| Crystal | Case | Method | Remark | Ru 3d5/2 core-level binding energy relative to EF (calibrated against one experimental peak) [eV] | Binding energy offset of the ruthenium 3d5/2 photoemission peak from the substrate's own peak [eV] |
|---|---|---|---|---|---|
| clean Ru(0001) surface | surface Ru atom (bonded to 9 Ru, and to N and Zr of the adsorbate; 0.1 Å above the adsorbate-free surface's top heavy atom) beside intact adsorbed ZrCp(NMe2)3, adsorption density 0.99 nm⁻² | RPBE ΔSCF on r2SCAN+rVV10 geometries | its lab check passed, but had no case like this; partly dissociated, with a bond stretched by over 18% | 279.80 | -0.19 |